DFT results

| crystal | symmetry | method | result |
|---|---|---|---|
| Ag3SiP7 | P21/m | r2SCAN | energy above the ground-state hull 23 meV per atom; cohesive energy (E_coh) 3.42 eV per atom; calculated density 4.58 g/cm3 |
| Na2ZrSeS2 | C2/m | r2SCAN | electron effective mass m* 1.10 mₑ |
| NiRhIrPt | P4mm | r2SCAN | size of the spin moment per nickel atom with spin-orbit interaction included 0.57 Bohr magnetons; size of the spin moment per rhodium atom with spin-orbit interaction included 0.20 Bohr magnetons |
| La2Zn3In | Fmmm | r2SCAN | magnetic moment 0.09 μB per atom |
| Ca2Pd6Sb3 | P-62m | r2SCAN | reflectivity at 450 nm 57 %; reflectivity at 550 nm 56 %; reflectivity at 633 nm 54 %; reflectivity at 650 nm 53 % |
| La3Ni2Zn2 | C2/m | r2SCAN | interband imaginary permittivity ε″ at 0.5 eV 72; interband imaginary permittivity ε″ at 0.75 eV 50; interband imaginary permittivity ε″ at 1 eV 40; interband imaginary permittivity ε″ at 1.25 eV 33; interband imaginary permittivity ε″ at 1.5 eV 24; interband imaginary permittivity ε″ at 2 eV 17 |
| Rb2UTe4 | I4/mmm | r2SCAN+rVV10 | uranium 6d density of states at the Fermi energy per eV per uranium atom 0.019; uranium 5f density of states at the Fermi energy per eV per uranium atom 1.08; tellurium 5s density of states at the Fermi energy per eV per tellurium atom 0.001; tellurium 5p density of states at the Fermi energy per eV per tellurium atom 0.14 |
| K2TlNpS4 | P2/m | r2SCAN+rVV10 | calculated E_g (direct) 0.55 eV; calculated band-gap energy (incl. SOC) 0.46 eV |
| Ho5S7 | C2/m | r2SCAN | formation energy -2.40 eV per atom |
| Hf2Cu2Ga3 | C2/m | r2SCAN | interband imaginary permittivity ε″ at 0.5 eV 37; interband imaginary permittivity ε″ at 0.75 eV 34; interband imaginary permittivity ε″ at 1 eV 29; interband imaginary permittivity ε″ at 1.25 eV 25; interband imaginary permittivity ε″ at 1.5 eV 26; interband imaginary permittivity ε″ at 2 eV 20 |
| TbPdSn | Pnma | r2SCAN | stiffness coefficient c44 43.4 GPa; stiffness coefficient c55 42.8 GPa; stiffness coefficient c66 38.9 GPa |
| ThH2Po | Pmmn | r2SCAN | ⟨q_Bader⟩(Th) 2.10 e; ⟨q_Bader⟩(H) -0.62 e; ⟨q_Bader⟩(Po) -0.86 e |
| ordered Na0.5Li0.5BaCl3 | P21/c | r2SCAN+rVV10 | volume per atom 25.5 Å³/atom |
| ScTi3Sn2N2 | P3m1 | r2SCAN | abs. cross section per particle volume (small sphere in water, 400–700 nm) 17 μm²/μm³; abs. cross section per particle volume (small sphere in water, 700–1350 nm) 6.0 μm²/μm³ |
| Cu5Te6 | C2/m | r2SCAN | formation energy 0.02 eV per atom |
| ScPt2Zn3 | P6/mmm | r2SCAN | Zn quadrupolar coupling constant C_Q (absolute value) 25.6 MHz; highest nuclear quadrupole resonance frequency of zinc 7.31 MHz |
| CaAuZn2 | Cmcm | r2SCAN | interband imaginary permittivity ε″ at 3 eV 4.8; interband imaginary permittivity ε″ at 5 eV 4.6 |
| LaCu3S3 | P-31m | r2SCAN | Cu quadrupolar coupling constant C_Q (absolute value) 10.2 MHz; highest nuclear quadrupole resonance frequency of copper 5.10 MHz; principal component of the electric field gradient at the sulfur site 1.09 ×10²¹ V/m²; S quadrupolar asymmetry parameter η_Q 0.56; S quadrupolar coupling constant C_Q (absolute value) 1.82 MHz; highest nuclear quadrupole resonance frequency of sulfur 0.957 MHz |
| Cd2Zn2Te3Se | C2 | HSE06 | calculated energy gap 1.76 eV |
| Ca2Ni12Ge7 | P-6 | r2SCAN | calcium 3d density of states at the Fermi energy per eV per calcium atom 0.49; nickel 3d density of states at the Fermi energy per eV per nickel atom 0.69; germanium 4s density of states at the Fermi energy per eV per germanium atom 0.066; germanium 4p density of states at the Fermi energy per eV per germanium atom 0.43 |
| Ag6Cl5F | C2/m | r2SCAN | electron effective mass m_n* (density of states) 0.30 mₑ; N_c at 300 K 4.2e+18 cm^-3; energy separation between the two lowest conduction bands 3.41 eV; effective mass of holes 1.3 mₑ; hole DOS mass m_dh 4.4 mₑ; effective DOS N_v (T = 300 K) 2.3e+20 cm^-3 |
| C13H12F3NO2 | P21 | r2SCAN+rVV10 | effective mass of electrons along the crystallographic b axis 1.6 mₑ; a-axis electron effective mass 5.9 mₑ |
| Pt3Cu3Ga2 | Pmmm | r2SCAN | width of the energy range where the principal components of Re ε differ in sign 0.00 eV; average interband ε₂ between 800 and 2500 nm 46 |
| LiAlVF6 | P-31c | r2SCAN+U shifted to the HSE06 gap | refractive index perpendicular to the c axis at 589 nm 1.46; index of refraction for c-polarized light (589 nm) 1.44 |
| Zn4MnSe5 | Cm | r2SCAN | pressure coefficient of the band gap dE_g/dP 59.5 meV/GPa; calculated hydrostatic deformation potential of the gap (dE_g/dlnV) -3.72 eV; calculated derivative of the smallest direct gap with respect to ln V -3.72 eV; fractional change in magnetic moment per fractional change in volume 0.11; bulk modulus (K) 62.5 GPa |
| Sr2Au | Pnma | r2SCAN | CIELAB lightness 86; CIELAB a* -6; b* (CIELAB color) 9; colour coordinate C* (CIELAB) 11 |
| ordered YCu2Ge1.5Si0.5 | P-4m2 | r2SCAN | calculated density 6.84 g/cm3 |
| Sr2In | Pnma | r2SCAN | ħω_p (intraband, unscreened) 1.57 eV; unscreened plasma energy (minimum over polarisation directions) 1.27 eV; lowest plasmon frequency 9.60 eV; plasmonic quality factor −ε_1/ε_2 at 633 nm 0.20; solar absorptance of an opaque sample 47 %; daylight transmission at 10 nm thickness 35 % |
| TlNpH2F8 | P-1 | r2SCAN+rVV10 | splitting between the top valence band and the next same-spin band 0.36 eV; energy offset to the valence-band maximum of the other spin channel 1.02 eV |
| Sc3Ag3Ge2Si | P-62m | r2SCAN | interband imaginary permittivity ε″ at 0.5 eV 14; interband imaginary permittivity ε″ at 0.75 eV 22; interband imaginary permittivity ε″ at 1 eV 29; interband imaginary permittivity ε″ at 1.25 eV 28; interband imaginary permittivity ε″ at 1.5 eV 22; interband imaginary permittivity ε″ at 2 eV 19 |
| La3Pd8Zn | R3m | r2SCAN | interband imaginary permittivity ε″ at 0.5 eV 55; interband imaginary permittivity ε″ at 0.75 eV 37; interband imaginary permittivity ε″ at 1 eV 30; interband imaginary permittivity ε″ at 1.25 eV 30; interband imaginary permittivity ε″ at 1.5 eV 29; interband imaginary permittivity ε″ at 2 eV 18 |
| CrGeTe6 | C2/m | r2SCAN+rVV10 | mean atoms-in-molecules (AIM) basin volume for Cr 12.4 Å³; mean atoms-in-molecules (AIM) basin volume for Ge 19.3 Å³; mean atoms-in-molecules (AIM) basin volume for Te 34.3 Å³ |